* CoSCl8 in I2_12_12_1: r2SCAN net moment 0.00 μB per atom
* In2SiF6 in Fm-3m: r2SCAN net moment 0.00 μB per atom
* OsSi4P4 in P1: r2SCAN net moment 0.00 μB per atom
* BaGaO(BO3) in P3: PBEsol net moment 0.00 μB per atom
* YThB2N2 in C2/m: r2SCAN net moment 0.00 μB per atom
* CaMgTl in P-62m: r2SCAN net moment 0.00 μB per atom
* MgPd2Ga in Fm-3m: PBEsol net moment 0.00 μB per atom
* Y3Si2C2 in Cmmm: r²SCAN+rVV10 net moment 0.00 μB per atom
* CaSnN2 in R-3m: r²SCAN+rVV10 net moment 0.00 μB per atom
* Ag3GeS3Cl in P2_1: r²SCAN+rVV10 net moment 0.00 μB per atom
* K2GaNbO5 in P6_3/mmc: r2SCAN net moment 0.00 μB per atom
* 2H-LiTaS2 in P6_3/mmc: r2SCAN net moment 0.00 μB per atom
* LiPd3H4 in Pm-3m: PBEsol net moment 0.00 μB per atom
* KBa2Cu3P3 in P-6m2: PBEsol net moment 0.00 μB per atom
* BeSn(PO4)2 in P-4: r²SCAN+rVV10 net moment 0.00 μB per atom
* Li2PdCu2 in R-3m: PBEsol net moment 0.00 μB per atom
* 1T-PtSe2: r²SCAN+D4 net moment 0.00 μB per atom
* HfZnGaAl in Pmmm: r2SCAN net moment 0.00 μB per atom
* TiCuGeAs in P4/nmm: r2SCAN net moment 0.00 μB per atom
* Ca2HfN2H in P-3m1: r2SCAN net moment 0.00 μB per atom
* Pd10Pt12Cu5 in F-43m: PBEsol net moment 0.00 μB per atom
* NaCl-type ZnSe: r²SCAN+rVV10 net moment 0.00 μB per atom
* enargite-type Cu3PSe4: r2SCAN net moment 0.00 μB per atom
* BaThP2 in R-3m: HSE06 net moment 0.00 μB per atom